| Formula | Symmetry | System | Method | Remark | Surface formation energy [J m⁻²] |
|---|---|---|---|---|---|
| orthorhombic Au₈AgIn₂(001) surface | Immm | t_film = 5.9 Å | DFT-PBEsol | - | 1.02 |
| Au2AgZn | P4/mmm | (110) surface, 6.3 Å film | BEEF-vdW | doubtful: it includes the strain energy of another functional's geometry | 0.75 |
| rhombohedral W₄Mo₃(112̄0) surface | R3m | t_film = 8.9 Å | EAM (force field) | - | 2.40 |
| trigonal CsMnInCl₆(112̄0) surface | P312 | t_film = 13.1 Å | vdW-DF2 | doubtful: it includes the strain energy of another functional's geometry | 0.19 |
| TlSe-type InGaSe₂(100) surface | - | t_film = 4.0 Å | r2SCAN+D3(BJ)-ATM | - | 0.39 |
| tetragonal In₂Ga₂BAs₅(100) surface | I4̄m2 | t_film = 7.9 Å | DFT (LDA) | doubtful: it includes the strain energy of another functional's geometry | 0.66 |
| Sc5Ru4Au | P4/mmm | (110) surface, 9.1 Å film | DFT-r2SCAN | - | 1.93 |
| tetragonal Zr₆PtPd(100) surface | I4/mmm | t_film = 11.7 Å | DFT (LDA) | doubtful: it includes the strain energy of another functional's geometry | 1.96 |
| monoclinic CoCrP₂(010) surface | P2₁/m | t_film = 7.7 Å | DFT (LDA) | doubtful: it includes the strain energy of another functional's geometry | 2.56 |
| Hf4TiN5 | I4/m | (001) surface, 6.7 Å film | PET-OMat-S (machine-learned potential) | - | 1.11 |
| trigonal V₃CrAl₂C₂(112̄0) surface | P3m1 | t_film = 4.3 Å | SevenNet-l3i5 (machine-learned potential) | - | 2.63 |
| Nb2Ru6B | Fm-3m | (111) surface, 13.6 Å film | HSE12 | doubtful: it includes the strain energy of another functional's geometry | 3.08 |
| Ni3Fe | P4/mmm | (110) surface, 5.2 Å film | HSE12s | doubtful: it includes the strain energy of another functional's geometry | 0.82 |
| tetragonal V₂Pt₃(110) surface | I4/mmm | t_film = 7.6 Å | HSEsol | doubtful: it includes the strain energy of another functional's geometry | 3.04 |
| tetragonal YNbSi(100) surface | P4/nmm | t_film = 9.9 Å | SOGGA | doubtful: it includes the strain energy of another functional's geometry | 2.06 |
| Mg2SeTe | I-42d | (110) surface, 13.1 Å film | MS-B86bl | doubtful: it includes the strain energy of another functional's geometry | 0.35 |
| CuInGa3 | P21/m | (010) surface, 5.8 Å film | DFT-r2SCAN | - | 0.66 |
| LaAu2ZnGa | I-4m2 | (100) surface, 6.5 Å film | PET-OMat-S (machine-learned potential) | - | 0.91 |
| Mn3Ge | P63/mmc | (10-11) surface, 6.0 Å film | HISS | doubtful: it includes the strain energy of another functional's geometry | 0.98 |
| PtCu8 | I4/mmm | (001) surface, 5.4 Å film | DFT-r2SCAN | - | 1.76 |
| cementite-type Cr₃C(001) surface | - | t_film = 6.7 Å | r2SCAN+rVV10 | - | 3.35 |
| cubic MgHfIr₂(110) surface | Fm3̄m | t_film = 8.9 Å | DFT-PBEsol | - | 2.24 |
| rhombohedral Li₂BaMg₂Si₂(101̄0) surface | R3̄m | t_film = 6.5 Å | DFT (LDA) | doubtful: it includes the strain energy of another functional's geometry | 1.05 |
| tetragonal WCo₂Al(110) surface | P4/mmm | t_film = 9.6 Å | r2SCAN+rVV10 | - | 3.36 |